Relaxed structures from a DFT study of Mg substituting for Co at the coincidence interface of Si-terminated CoSi2(111) with Ta-terminated WC-type TaN(0001)

They can include metastable forms and reference structures, such as a clean host or a free molecule. Learned potentials proposed many of the starting structures, and made any amorphous part.

A periodic cell (Co34MgN36Si70Ta48), relaxed in r2SCAN with the first 45 atoms held:
189
Lattice="9.3964 3.255 0 -7.5171 6.51 0 -0.1639 0.9145 26.5371" pbc="T T T"
Si 1.687 0.742 0.128
Si -0.131 4.011 0.103
Si 3.576 4.045 0.129
Si 7.318 3.988 0.099
Si -3.946 4.058 0.101
Si -2.024 7.272 0.135
Si 1.707 7.274 0.096
N 1.868 2.199 21.622
N -0.972 2.737 21.575
N 6.531 3.838 21.599
N 3.727 4.382 21.619
N 0.939 4.903 21.608
N -1.88 5.462 21.583
N -4.708 6.033 21.604
N 5.61 6.568 21.572
N -2.832 8.194 21.626
N 2.803 7.103 21.67
N -0.011 7.632 21.677
N 1.852 9.805 21.669
Ta 0.573 3.221 23.025
Ta 5.259 4.99 23.018
Ta -3.072 6.56 23.031
Ta -2.212 3.837 23.082
Ta 8.086 4.396 23.073
Ta 2.438 5.461 23.113
Ta -0.325 5.97 23.085
Ta -5.94 7.055 23.11
Ta 4.397 7.661 23.074
Ta -1.253 8.77 23.114
Ta 3.425 2.756 23.169
Ta 1.547 8.18 23.328
Si 5.187 3.729 25.204
Si 1.699 3.808 25.207
Si 3.328 7.011 25.234
Si -0.369 7.232 25.238
Si -4.138 7.261 25.209
Si 1.672 10.322 25.232
Si -2.219 3.852 25.54
Co -0.35 2.758 25.626
Co -2.204 6.015 25.647
Co 5.301 6.028 25.629
Co -5.937 5.936 25.697
Co 1.456 6.027 25.702
Co -0.284 9.345 25.703
Co 3.421 2.764 26.134
Si -0.169 1.802 1.56
Si -2.029 5.069 1.567
Si 1.711 5.068 1.576
Si 5.471 5.074 1.563
Si -0.152 8.327 1.576
Si 3.597 8.316 1.572
Si 3.601 1.797 1.784
Co -3.911 3.976 2.327
Co -0.16 3.963 2.332
Co 7.351 3.981 2.328
Co 1.724 7.229 2.334
Co 1.682 0.7 2.364
Co 3.599 4.008 2.367
Co -1.999 7.213 2.37
Si -2.038 2.883 3.113
Si 1.713 2.881 3.136
Si 5.491 2.889 3.135
Si -3.914 6.128 3.118
Si -0.131 6.118 3.12
Si 3.608 6.163 3.121
Si 1.694 9.381 3.127
Si -3.903 3.926 4.633
Si -0.143 3.91 4.64
Si 7.368 3.917 4.636
Si 1.742 7.17 4.641
Si 3.619 3.913 4.666
Si -5.793 7.17 4.656
Si -2.016 7.174 4.661
Co -2.033 2.826 5.396
Co 1.743 2.818 5.42
Co 5.503 2.827 5.42
Co -3.906 6.096 5.389
Co -0.132 6.079 5.396
Co 3.628 6.08 5.404
Co 1.727 9.331 5.406
Si -0.149 1.737 6.143
Si -2.02 4.997 6.122
Si 1.744 4.992 6.147
Si 3.621 8.249 6.147
Si 3.629 1.738 6.187
Si 5.5 4.985 6.196
Si -0.137 8.237 6.171
Si -2.036 2.763 7.674
Si 1.756 2.76 7.696
Si 5.54 2.795 7.694
Si -0.135 6.023 7.676
Si 3.644 6.011 7.681
Si -3.884 6.056 7.662
Si 1.759 9.26 7.683
Co -0.174 1.664 8.439
Co -2.035 4.924 8.398
Co 1.76 4.937 8.434
Co 3.668 8.17 8.441
Co 3.697 1.701 8.509
Co 5.506 4.934 8.539
Co -0.118 8.183 8.477
Si -5.765 7.112 9.084
Si -0.127 3.836 9.156
Si 1.797 7.098 9.212
Si -3.895 3.832 9.255
Si 7.37 3.835 9.277
Si 3.629 3.861 9.268
Si -1.964 7.064 9.28
Si -2.016 4.733 10.576
Si 1.776 4.907 10.625
Si -0.17 1.632 10.688
Si 3.619 1.739 10.743
Si 0.046 8.22 10.661
Si 3.678 8.194 10.69
Si 5.511 4.915 10.807
Co -5.768 7.129 11.293
Co -0.189 3.783 11.467
Co 1.826 7.154 11.583
Co 7.251 3.66 11.813
Co -3.753 3.828 11.786
Co 3.546 3.974 11.756
Si 3.718 6.133 12.148
Mg -1.679 6.776 12.122
Si -1.918 2.566 12.211
Si 1.722 2.644 12.207
Si 5.251 2.76 12.226
Si 1.884 9.413 12.24
Si -4.201 6.01 12.338
Si 0.572 5.572 12.464
Ta 5.319 4.954 14.151
Ta 3.421 2.82 14.334
Ta 2.467 5.499 14.347
Ta -5.958 7.126 14.266
Ta 4.369 7.654 14.34
Ta 0.553 3.363 14.355
Ta -2.22 3.92 14.361
Ta 8.133 4.383 14.359
Ta 1.52 8.155 14.41
Ta -1.243 8.741 14.442
Ta -3.152 6.617 14.502
Ta -0.401 6.066 14.565
N 1.847 2.249 15.79
N -0.982 2.782 15.824
N 6.564 3.884 15.806
N 3.749 4.411 15.774
N -4.741 6.028 15.836
N 5.611 6.58 15.78
N 2.791 7.11 15.847
N 1.865 9.817 15.812
N 0.92 4.944 15.88
N -1.936 5.49 15.935
N -0.02 7.674 15.936
N -2.84 8.238 15.88
Ta 5.3 4.949 17.23
Ta 3.418 2.782 17.266
Ta 0.603 3.313 17.273
Ta -2.222 3.853 17.278
Ta 8.121 4.405 17.265
Ta 2.486 5.486 17.277
Ta -0.336 6.029 17.345
Ta -3.167 6.58 17.316
Ta -5.98 7.117 17.26
Ta 4.354 7.654 17.267
Ta 1.548 8.203 17.309
Ta -1.278 8.755 17.31
N 1.859 2.223 18.721
N -0.965 2.762 18.72
N 6.552 3.863 18.717
N 3.736 4.398 18.716
N 0.927 4.933 18.738
N -1.905 5.477 18.747
N -4.733 6.025 18.727
N 5.608 6.565 18.709
N 2.795 7.111 18.745
N -2.845 8.206 18.744
N 1.858 9.82 18.738
N -0.014 7.659 18.769
Ta 3.423 2.764 20.189
Ta 0.609 3.298 20.165
Ta -2.216 3.844 20.163
Ta 8.117 4.381 20.176
Ta 5.297 4.933 20.153
Ta 2.488 5.477 20.191
Ta -0.323 6.016 20.201
Ta -3.154 6.565 20.178
Ta -5.976 7.102 20.187
Ta 4.359 7.652 20.177
Ta 1.547 8.188 20.242
Ta -1.273 8.73 20.2

A periodic cell (Co34MgN36Si70Ta48), relaxed in r2SCAN with the first 45 atoms held:
189
Lattice="9.3964 3.255 0 -7.5171 6.51 0 -0.1639 0.9145 26.5371" pbc="T T T"
Si 1.687 0.742 0.128
Si -0.131 4.011 0.103
Si 3.576 4.045 0.129
Si 7.318 3.988 0.099
Si -3.946 4.058 0.101
Si -2.024 7.272 0.135
Si 1.707 7.274 0.096
N 1.868 2.199 21.622
N -0.972 2.737 21.575
N 6.531 3.838 21.599
N 3.727 4.382 21.619
N 0.939 4.903 21.608
N -1.88 5.462 21.583
N -4.708 6.033 21.604
N 5.61 6.568 21.572
N -2.832 8.194 21.626
N 2.803 7.103 21.67
N -0.011 7.632 21.677
N 1.852 9.805 21.669
Ta 0.573 3.221 23.025
Ta 5.259 4.99 23.018
Ta -3.072 6.56 23.031
Ta -2.212 3.837 23.082
Ta 8.086 4.396 23.073
Ta 2.438 5.461 23.113
Ta -0.325 5.97 23.085
Ta -5.94 7.055 23.11
Ta 4.397 7.661 23.074
Ta -1.253 8.77 23.114
Ta 3.425 2.756 23.169
Ta 1.547 8.18 23.328
Si 5.187 3.729 25.204
Si 1.699 3.808 25.207
Si 3.328 7.011 25.234
Si -0.369 7.232 25.238
Si -4.138 7.261 25.209
Si 1.672 10.322 25.232
Si -2.219 3.852 25.54
Co -0.35 2.758 25.626
Co -2.204 6.015 25.647
Co 5.301 6.028 25.629
Co -5.937 5.936 25.697
Co 1.456 6.027 25.702
Co -0.284 9.345 25.703
Co 3.421 2.764 26.134
Si -0.185 1.845 1.56
Si -5.816 5.103 1.573
Si -2.047 5.111 1.567
Si 1.694 5.112 1.576
Si 5.455 5.12 1.563
Si -0.171 8.372 1.577
Si 3.577 1.857 1.783
Co -3.929 4.027 2.329
Co -0.183 4.014 2.33
Co 7.333 4.033 2.331
Co 1.701 7.281 2.334
Co 1.663 0.749 2.365
Co 3.579 4.065 2.367
Co -2.026 7.263 2.369
Si -2.062 2.942 3.127
Si 1.688 2.942 3.127
Si 5.466 2.95 3.129
Si -3.938 6.186 3.128
Si -0.157 6.175 3.116
Si 3.584 6.226 3.119
Si 1.672 9.44 3.134
Si -3.942 4.035 4.636
Si -0.196 4.024 4.638
Si 7.323 4.04 4.64
Si 1.69 7.294 4.642
Si 1.685 0.771 4.659
Si 3.563 4.031 4.66
Si -2.07 7.295 4.662
Co -2.075 2.949 5.42
Co 1.682 2.934 5.404
Co 5.447 2.957 5.409
Co -3.946 6.207 5.407
Co -0.194 6.198 5.391
Co 3.576 6.205 5.394
Co 1.679 9.469 5.419
Si 1.688 5.116 6.121
Si -0.194 8.368 6.149
Si 3.567 8.373 6.137
Si -0.201 1.87 6.189
Si 3.567 1.866 6.171
Si -2.07 5.121 6.165
Si 5.447 5.121 6.194
Si 1.669 2.938 7.679
Si -2.117 2.968 7.699
Si 5.443 2.97 7.678
Si -3.947 6.229 7.679
Si -0.197 6.196 7.67
Si 3.581 6.192 7.667
Si 1.678 9.479 7.696
Co 1.707 5.112 8.388
Co -0.213 8.373 8.436
Co 3.592 8.357 8.424
Co -0.252 1.919 8.524
Co 3.578 1.899 8.482
Co -2.091 5.135 8.477
Co 5.429 5.113 8.536
Si -5.846 7.288 9.092
Si 1.698 7.296 9.142
Si -2.093 7.317 9.248
Si -3.963 4.015 9.258
Si 3.562 4.031 9.264
Si 7.295 4.025 9.261
Si -0.186 4.104 9.268
Si -2.274 5.223 10.649
Si 1.814 5.188 10.581
Si -0.219 8.39 10.608
Si 3.511 1.85 10.73
Si 3.602 8.355 10.675
Si -0.297 1.829 10.758
Si 5.41 5.09 10.804
Co -5.908 7.273 11.301
Co 1.769 7.274 11.436
Co -2.142 7.213 11.735
Co 7.176 3.861 11.754
Co -3.812 3.975 11.782
Co 3.449 4.094 11.785
Mg -0.188 4.561 12.088
Si -2.006 2.708 12.221
Si 5.222 2.913 12.169
Si 3.632 6.301 12.179
Si 1.748 9.496 12.219
Si 1.719 2.702 12.323
Si -4.229 6.198 12.258
Si -0.057 7.152 12.521
Ta 5.314 4.937 14.147
Ta 3.458 2.783 14.345
Ta 8.12 4.361 14.34
Ta 2.443 5.457 14.33
Ta -5.944 7.116 14.264
Ta 4.396 7.659 14.348
Ta -2.214 3.874 14.428
Ta 1.571 8.141 14.391
Ta -1.229 8.702 14.37
Ta 0.577 3.285 14.472
Ta -0.355 5.947 14.545
Ta -3.083 6.573 14.453
N 1.883 2.209 15.826
N 6.559 3.851 15.781
N 3.741 4.391 15.768
N -4.707 6.022 15.817
N 5.602 6.552 15.799
N 2.815 7.073 15.83
N 1.871 9.797 15.807
N -0.982 2.738 15.867
N 0.935 4.908 15.915
N -1.912 5.46 15.939
N -0.001 7.638 15.894
N -2.82 8.195 15.862
Ta 5.305 4.924 17.228
Ta 3.435 2.756 17.269
Ta 0.612 3.286 17.303
Ta -2.218 3.829 17.297
Ta 8.126 4.375 17.267
Ta 2.497 5.467 17.278
Ta -0.325 6.01 17.34
Ta -3.154 6.559 17.304
Ta -5.966 7.092 17.261
Ta 4.363 7.635 17.265
Ta 1.557 8.18 17.298
Ta -1.265 8.727 17.286
N 1.871 2.202 18.728
N -0.962 2.741 18.731
N 6.556 3.841 18.712
N 3.743 4.382 18.716
N 0.934 4.921 18.746
N -1.896 5.464 18.747
N -4.722 6.011 18.725
N 5.61 6.548 18.712
N 2.802 7.096 18.742
N -2.834 8.19 18.737
N 1.863 9.802 18.737
N -0.008 7.645 18.758
Ta 3.428 2.756 20.189
Ta 0.613 3.289 20.173
Ta -2.213 3.836 20.167
Ta 8.119 4.371 20.177
Ta 5.301 4.923 20.152
Ta 2.492 5.469 20.192
Ta -0.32 6.01 20.2
Ta -3.149 6.558 20.175
Ta -5.972 7.093 20.188
Ta 4.362 7.645 20.177
Ta 1.55 8.18 20.238
Ta -1.269 8.722 20.194

A periodic cell (Co34MgN36Si70Ta48), relaxed in r2SCAN with the first 45 atoms held:
189
Lattice="9.3964 3.255 0 -7.5171 6.51 0 -0.1639 0.9145 26.5371" pbc="T T T"
Si 1.687 0.742 0.128
Si -0.131 4.011 0.103
Si 3.576 4.045 0.129
Si 7.318 3.988 0.099
Si -3.946 4.058 0.101
Si -2.024 7.272 0.135
Si 1.707 7.274 0.096
N 1.868 2.199 21.622
N -0.972 2.737 21.575
N 6.531 3.838 21.599
N 3.727 4.382 21.619
N 0.939 4.903 21.608
N -1.88 5.462 21.583
N -4.708 6.033 21.604
N 5.61 6.568 21.572
N -2.832 8.194 21.626
N 2.803 7.103 21.67
N -0.011 7.632 21.677
N 1.852 9.805 21.669
Ta 0.573 3.221 23.025
Ta 5.259 4.99 23.018
Ta -3.072 6.56 23.031
Ta -2.212 3.837 23.082
Ta 8.086 4.396 23.073
Ta 2.438 5.461 23.113
Ta -0.325 5.97 23.085
Ta -5.94 7.055 23.11
Ta 4.397 7.661 23.074
Ta -1.253 8.77 23.114
Ta 3.425 2.756 23.169
Ta 1.547 8.18 23.328
Si 5.187 3.729 25.204
Si 1.699 3.808 25.207
Si 3.328 7.011 25.234
Si -0.369 7.232 25.238
Si -4.138 7.261 25.209
Si 1.672 10.322 25.232
Si -2.219 3.852 25.54
Co -0.35 2.758 25.626
Co -2.204 6.015 25.647
Co 5.301 6.028 25.629
Co -5.937 5.936 25.697
Co 1.456 6.027 25.702
Co -0.284 9.345 25.703
Co 3.421 2.764 26.134
Si -0.204 1.828 1.556
Si -2.068 5.097 1.565
Si 1.678 5.096 1.573
Si 5.434 5.105 1.561
Si 3.562 8.343 1.57
Si -0.19 8.354 1.575
Si 3.549 1.837 1.782
Co -3.955 4.01 2.326
Co -0.204 3.996 2.323
Co 7.308 4.012 2.325
Co 1.681 7.261 2.329
Co 1.638 0.731 2.363
Co 3.558 4.046 2.365
Co -2.052 7.246 2.368
Si -2.088 2.918 3.104
Si 1.662 2.922 3.122
Si 5.438 2.928 3.124
Si -3.969 6.165 3.126
Si -0.181 6.156 3.099
Si 3.557 6.202 3.126
Si 1.645 9.417 3.123
Si -4.001 3.994 4.631
Si -0.245 3.984 4.626
Si 7.28 3.989 4.63
Si 1.65 7.248 4.634
Si 1.626 0.74 4.653
Si 3.514 3.999 4.658
Si -2.13 7.253 4.66
Co -2.131 2.897 5.385
Co 1.626 2.906 5.399
Co 5.396 2.918 5.404
Co -4.026 6.162 5.405
Co -0.237 6.159 5.368
Co 3.523 6.167 5.41
Co 1.637 9.412 5.401
Si 3.509 1.826 6.147
Si -2.125 5.075 6.088
Si 1.632 5.076 6.141
Si -0.247 8.324 6.129
Si -0.257 1.816 6.153
Si 5.388 5.078 6.194
Si 3.5 8.324 6.186
Si -0.258 6.16 7.644
Si -2.179 2.888 7.658
Si 1.586 2.886 7.669
Si 5.355 2.935 7.674
Si 3.491 6.116 7.681
Si -4.065 6.155 7.675
Si 1.607 9.394 7.676
Co -2.158 5.064 8.344
Co 3.477 1.842 8.442
Co 1.612 5.046 8.435
Co -0.297 8.34 8.407
Co -0.327 1.804 8.466
Co 5.362 5.078 8.546
Co 3.457 8.252 8.52
Si -5.924 7.229 9.086
Si -0.281 3.959 9.188
Si -2.19 7.242 9.16
Si 1.53 7.195 9.248
Si -4.019 3.977 9.258
Si 3.499 3.98 9.261
Si 7.218 3.987 9.262
Si -2.138 5.05 10.452
Si 1.611 4.879 10.618
Si -0.47 8.415 10.59
Si -0.309 1.792 10.715
Si 3.428 1.802 10.687
Si 3.514 8.234 10.748
Si 5.37 5.085 10.825
Co -5.981 7.171 11.299
Co -2.209 7.259 11.523
Co -0.23 4.016 11.602
Co 7.14 3.843 11.778
Co -3.781 3.974 11.842
Co 3.42 4.13 11.785
Mg 0.799 6.822 12.075
Si 1.65 2.698 12.24
Si 5.153 2.881 12.175
Si -4.279 6.212 12.246
Si 3.552 6.337 12.198
Si -1.981 2.682 12.25
Si 1.668 9.492 12.303
Si -1.747 5.409 12.586
Ta 5.325 4.931 14.156
Ta 3.439 2.801 14.335
Ta -5.956 7.134 14.262
Ta -1.209 8.69 14.35
Ta 0.567 3.341 14.425
Ta 8.121 4.379 14.373
Ta 2.49 5.465 14.38
Ta -3.103 6.606 14.441
Ta 4.415 7.663 14.369
Ta 1.603 8.166 14.45
Ta -2.214 3.843 14.473
Ta -0.278 6.011 14.494
N 1.87 2.232 15.803
N 6.57 3.84 15.788
N 3.767 4.386 15.785
N -4.698 6.036 15.831
N 5.612 6.555 15.826
N -2.806 8.216 15.845
N 1.88 9.825 15.83
N -0.955 2.749 15.882
N 0.946 4.927 15.905
N -1.886 5.481 15.912
N 2.842 7.085 15.859
N 0.016 7.647 15.9
Ta 5.317 4.927 17.239
Ta 3.442 2.764 17.265
Ta 0.622 3.297 17.296
Ta -2.204 3.843 17.305
Ta 8.136 4.384 17.28
Ta 2.51 5.472 17.292
Ta -0.315 6.018 17.328
Ta -3.141 6.569 17.299
Ta -5.957 7.106 17.265
Ta 4.377 7.646 17.28
Ta 1.569 8.187 17.312
Ta -1.257 8.732 17.282
N 1.876 2.211 18.727
N -0.952 2.749 18.734
N 6.562 3.843 18.717
N 3.751 4.384 18.719
N 0.94 4.927 18.744
N -1.887 5.473 18.744
N -4.713 6.019 18.727
N 5.619 6.554 18.719
N -2.827 8.195 18.734
N 1.871 9.81 18.742
N 2.81 7.102 18.751
N -0.002 7.649 18.759
Ta 3.432 2.758 20.189
Ta 0.617 3.293 20.172
Ta -2.208 3.84 20.169
Ta 8.123 4.374 20.18
Ta 5.305 4.925 20.156
Ta 2.496 5.472 20.196
Ta -0.316 6.013 20.199
Ta -3.145 6.561 20.174
Ta -5.968 7.097 20.189
Ta 4.366 7.649 20.182
Ta 1.553 8.183 20.242
Ta -1.266 8.724 20.195

A periodic cell (Co35N36Si70Ta48), relaxed in r2SCAN with the first 45 atoms held:
189
Lattice="9.3964 3.255 0 -7.5171 6.51 0 -0.1639 0.9145 26.5371" pbc="T T T"
Si 1.687 0.742 0.128
Si -0.131 4.011 0.103
Si 3.576 4.045 0.129
Si 7.318 3.988 0.099
Si -3.946 4.058 0.101
Si -2.024 7.272 0.135
Si 1.707 7.274 0.096
N 1.868 2.199 21.622
N -0.972 2.737 21.575
N 6.531 3.838 21.599
N 3.727 4.382 21.619
N 0.939 4.903 21.608
N -1.88 5.462 21.583
N -4.708 6.033 21.604
N 5.61 6.568 21.572
N -2.832 8.194 21.626
N 2.803 7.103 21.67
N -0.011 7.632 21.677
N 1.852 9.805 21.669
Ta 0.573 3.221 23.025
Ta 5.259 4.99 23.018
Ta -3.072 6.56 23.031
Ta -2.212 3.837 23.082
Ta 8.086 4.396 23.073
Ta 2.438 5.461 23.113
Ta -0.325 5.97 23.085
Ta -5.94 7.055 23.11
Ta 4.397 7.661 23.074
Ta -1.253 8.77 23.114
Ta 3.425 2.756 23.169
Ta 1.547 8.18 23.328
Si 5.187 3.729 25.204
Si 1.699 3.808 25.207
Si 3.328 7.011 25.234
Si -0.369 7.232 25.238
Si -4.138 7.261 25.209
Si 1.672 10.322 25.232
Si -2.219 3.852 25.54
Co -0.35 2.758 25.626
Co -2.204 6.015 25.647
Co 5.301 6.028 25.629
Co -5.937 5.936 25.697
Co 1.456 6.027 25.702
Co -0.284 9.345 25.703
Co 3.421 2.764 26.134
Si -0.198 1.829 1.568
Si -2.061 5.096 1.577
Si 1.685 5.096 1.585
Si 5.44 5.102 1.572
Si 3.567 8.344 1.58
Si -0.182 8.352 1.584
Si 3.56 1.836 1.789
Co -3.949 4.008 2.339
Co -0.195 3.998 2.339
Co 7.317 4.009 2.337
Co 1.691 7.262 2.347
Co 1.644 0.733 2.377
Co 3.566 4.045 2.384
Co -2.039 7.244 2.381
Si -2.078 2.918 3.122
Si -3.959 6.166 3.143
Si -0.17 6.157 3.139
Si 1.672 2.922 3.156
Si 5.448 2.925 3.154
Si 3.564 6.201 3.157
Si 1.655 9.418 3.158
Si 1.641 0.742 4.677
Si -3.988 3.99 4.655
Si -0.221 3.986 4.653
Si 3.538 3.994 4.689
Si 7.297 3.984 4.654
Si -2.098 7.249 4.683
Si 1.668 7.251 4.665
Co -2.11 2.892 5.406
Co 1.649 2.909 5.446
Co 5.425 2.905 5.445
Co -4.001 6.166 5.422
Co -0.206 6.159 5.421
Co 1.647 9.414 5.448
Co 3.537 6.161 5.453
Si -2.105 5.072 6.11
Si -0.236 1.82 6.2
Si 3.533 1.823 6.189
Si 1.656 5.074 6.226
Si 5.411 5.07 6.224
Si -0.223 8.322 6.219
Si 3.524 8.328 6.209
Si -2.154 2.885 7.692
Si 1.615 2.902 7.73
Si 5.415 2.91 7.735
Si 3.504 6.115 7.742
Si -4.024 6.163 7.704
Si -0.215 6.159 7.71
Si 1.626 9.392 7.739
Co -2.12 5.065 8.358
Co -0.308 1.816 8.523
Co 3.522 1.845 8.489
Co -0.237 8.307 8.538
Co 3.503 8.271 8.534
Co 1.631 5.057 8.557
Co 5.391 5.058 8.561
Si -5.891 7.235 9.109
Si 7.245 3.934 9.346
Si -4.007 3.971 9.267
Si -0.237 3.972 9.281
Si 3.49 3.992 9.342
Si -2.134 7.255 9.254
Si 1.604 7.2 9.358
Si -2.116 5.055 10.448
Si 3.471 1.808 10.735
Si -0.317 1.818 10.771
Si 1.566 5.078 10.848
Si 5.372 5.055 10.82
Si -0.252 8.251 10.811
Si 3.446 8.282 10.775
Co -5.966 7.233 11.315
Co -2.158 7.236 11.622
Co -3.878 4.007 11.742
Co -0.295 4.007 11.746
Co 7.159 3.856 11.795
Co 3.459 4.06 11.799
Co 1.554 7.185 11.818
Si -2.087 2.687 12.233
Si 1.646 2.756 12.235
Si 5.21 2.869 12.183
Si 3.592 6.248 12.193
Si 1.678 9.477 12.248
Si -4.312 6.225 12.261
Si -1.979 5.309 12.595
Ta 5.318 4.92 14.169
Ta 3.429 2.795 14.321
Ta 8.128 4.363 14.346
Ta 2.466 5.466 14.332
Ta -0.266 6.031 14.344
Ta -5.958 7.129 14.273
Ta 4.416 7.661 14.345
Ta 0.554 3.338 14.425
Ta -3.101 6.616 14.447
Ta 1.591 8.142 14.4
Ta -1.212 8.688 14.358
Ta -2.211 3.816 14.475
N 1.869 2.233 15.797
N 6.57 3.845 15.778
N 3.759 4.383 15.767
N -4.706 6.029 15.824
N 5.603 6.555 15.825
N 2.834 7.085 15.824
N -2.809 8.221 15.843
N 1.877 9.816 15.811
N -0.953 2.744 15.88
N 0.926 4.94 15.856
N -1.871 5.487 15.874
N 0.019 7.637 15.861
Ta 5.313 4.927 17.232
Ta 3.439 2.764 17.259
Ta 0.619 3.301 17.285
Ta -2.206 3.846 17.295
Ta 8.134 4.383 17.27
Ta 2.503 5.474 17.266
Ta -0.317 6.019 17.288
Ta -3.141 6.567 17.289
Ta -5.96 7.105 17.258
Ta 4.372 7.645 17.269
Ta 1.565 8.187 17.291
Ta -1.257 8.731 17.273
N 1.873 2.212 18.72
N -0.954 2.75 18.725
N 6.561 3.843 18.71
N 3.747 4.386 18.709
N 0.935 4.931 18.726
N -1.885 5.474 18.729
N -4.715 6.018 18.719
N 5.617 6.555 18.712
N 2.806 7.1 18.737
N -0.004 7.646 18.742
N -2.828 8.195 18.727
N 1.869 9.808 18.733
Ta 3.431 2.758 20.185
Ta 0.616 3.295 20.166
Ta -2.209 3.841 20.164
Ta 8.122 4.374 20.176
Ta 5.303 4.925 20.151
Ta 2.494 5.472 20.187
Ta -0.317 6.013 20.188
Ta -3.146 6.561 20.169
Ta -5.969 7.097 20.185
Ta 4.365 7.648 20.176
Ta 1.552 8.182 20.234
Ta -1.266 8.723 20.189

A periodic cell (Co34MgN36Si70Ta48), relaxed in r2SCAN with the first 45 atoms held:
189
Lattice="9.3964 3.255 0 -7.5171 6.51 0 -0.1639 0.9145 26.5371" pbc="T T T"
Si 1.687 0.742 0.128
Si -0.131 4.011 0.103
Si 3.576 4.045 0.129
Si 7.318 3.988 0.099
Si -3.946 4.058 0.101
Si -2.024 7.272 0.135
Si 1.707 7.274 0.096
N 1.868 2.199 21.622
N -0.972 2.737 21.575
N 6.531 3.838 21.599
N 3.727 4.382 21.619
N 0.939 4.903 21.608
N -1.88 5.462 21.583
N -4.708 6.033 21.604
N 5.61 6.568 21.572
N -2.832 8.194 21.626
N 2.803 7.103 21.67
N -0.011 7.632 21.677
N 1.852 9.805 21.669
Ta 0.573 3.221 23.025
Ta 5.259 4.99 23.018
Ta -3.072 6.56 23.031
Ta -2.212 3.837 23.082
Ta 8.086 4.396 23.073
Ta 2.438 5.461 23.113
Ta -0.325 5.97 23.085
Ta -5.94 7.055 23.11
Ta 4.397 7.661 23.074
Ta -1.253 8.77 23.114
Ta 3.425 2.756 23.169
Ta 1.547 8.18 23.328
Si 5.187 3.729 25.204
Si 1.699 3.808 25.207
Si 3.328 7.011 25.234
Si -0.369 7.232 25.238
Si -4.138 7.261 25.209
Si 1.672 10.322 25.232
Si -2.219 3.852 25.54
Co -0.35 2.758 25.626
Co -2.204 6.015 25.647
Co 5.301 6.028 25.629
Co -5.937 5.936 25.697
Co 1.456 6.027 25.702
Co -0.284 9.345 25.703
Co 3.421 2.764 26.134
Si -0.178 1.915 1.565
Si -5.813 5.172 1.576
Si -2.046 5.181 1.569
Si 1.697 5.188 1.575
Si 5.455 5.196 1.563
Si -0.173 8.44 1.577
Si 3.581 1.957 1.784
Co -3.927 4.12 2.335
Co -0.176 4.103 2.329
Co 7.335 4.117 2.326
Co 1.701 7.369 2.337
Co 1.674 0.836 2.367
Co 3.582 4.164 2.373
Co -2.029 7.346 2.367
Si -2.056 3.042 3.108
Si 1.695 3.048 3.128
Si 5.469 3.048 3.116
Si -3.934 6.296 3.148
Si -0.155 6.28 3.122
Si 3.584 6.334 3.138
Si 1.675 9.544 3.132
Si -3.946 4.235 4.646
Si -0.177 4.215 4.637
Si 7.338 4.221 4.635
Si 1.688 7.478 4.644
Si 1.698 0.969 4.668
Si 3.567 4.245 4.665
Si -2.069 7.47 4.66
Co 5.447 3.146 5.384
Co -2.06 3.159 5.388
Co 1.7 3.151 5.406
Co -3.946 6.414 5.447
Co -0.186 6.392 5.403
Co 3.565 6.436 5.421
Co 1.7 9.659 5.418
Si 5.455 5.332 6.103
Si -0.191 8.585 6.132
Si -0.188 2.084 6.15
Si 3.571 2.093 6.199
Si -2.063 5.334 6.178
Si 1.696 5.336 6.168
Si -5.822 5.351 6.205
Si -2.087 3.269 7.671
Si 1.694 3.255 7.676
Si 5.415 3.251 7.652
Si -3.926 6.544 7.722
Si -0.192 6.498 7.678
Si 3.553 6.537 7.694
Si 1.698 9.774 7.7
Co -0.2 2.218 8.445
Co 5.421 5.416 8.364
Co -0.233 8.687 8.418
Co 3.557 2.22 8.534
Co 1.695 5.42 8.479
Co -2.063 5.45 8.509
Co -5.775 5.473 8.553
Si 7.31 4.358 9.135
Si 1.668 7.625 9.083
Si -3.921 4.314 9.247
Si 1.679 1.166 9.256
Si -0.166 4.386 9.259
Si 3.558 4.392 9.261
Si -2.094 7.664 9.254
Si -0.191 2.274 10.624
Si 5.426 5.41 10.569
Si 1.685 5.616 10.727
Si -1.853 5.674 10.672
Si -0.264 8.79 10.669
Si 3.541 2.338 10.796
Si -5.799 5.661 10.786
Co 1.699 7.829 11.283
Co 7.255 4.413 11.436
Co 1.597 1.45 11.726
Co -0.228 4.62 11.815
Co 3.643 4.593 11.78
Co -2.189 7.664 11.769
Mg -3.568 4.249 12.053
Si 5.443 3.328 12.17
Si 1.753 3.609 12.154
Si -4.21 6.738 12.228
Si 1.67 9.858 12.219
Si 3.316 6.785 12.328
Si -0.053 6.938 12.254
Si -1.414 2.863 12.492
Ta 3.439 2.666 14.169
Ta 5.327 4.891 14.298
Ta 2.491 5.335 14.341
Ta -5.975 7.029 14.335
Ta 1.562 8.053 14.274
Ta -1.253 8.609 14.35
Ta 0.562 3.188 14.363
Ta 8.096 4.29 14.382
Ta -3.107 6.467 14.441
Ta -2.235 3.823 14.521
Ta -0.348 5.87 14.47
Ta 4.38 7.599 14.463
N 1.879 2.147 15.781
N 6.536 3.778 15.816
N 3.755 4.315 15.762
N 2.794 7.015 15.824
N -0.003 7.563 15.831
N -2.819 8.136 15.808
N 1.856 9.736 15.807
N -0.963 2.68 15.881
N 0.929 4.842 15.864
N -1.895 5.424 15.941
N -4.713 5.98 15.866
N 5.606 6.494 15.897
Ta 3.432 2.71 17.234
Ta 0.615 3.241 17.277
Ta -2.212 3.79 17.326
Ta 8.125 4.326 17.28
Ta 5.303 4.872 17.262
Ta 2.489 5.415 17.269
Ta -0.32 5.966 17.312
Ta -3.152 6.52 17.303
Ta -5.971 7.051 17.268
Ta 4.359 7.594 17.301
Ta 1.549 8.131 17.274
Ta -1.268 8.68 17.27
N 1.87 2.176 18.717
N -0.954 2.711 18.732
N 6.555 3.803 18.722
N 3.737 4.343 18.714
N 0.932 4.889 18.732
N -1.892 5.441 18.747
N -4.723 5.986 18.734
N 5.61 6.519 18.735
N 2.791 7.064 18.739
N -0.01 7.611 18.743
N -2.838 8.162 18.722
N 1.861 9.767 18.736
Ta 3.427 2.738 20.182
Ta 0.614 3.274 20.167
Ta -2.211 3.822 20.174
Ta 8.12 4.354 20.18
Ta 5.298 4.904 20.161
Ta 2.49 5.451 20.188
Ta -0.319 5.994 20.192
Ta -3.149 6.544 20.174
Ta -5.974 7.079 20.188
Ta 4.358 7.629 20.185
Ta 1.547 8.163 20.233
Ta -1.269 8.704 20.19
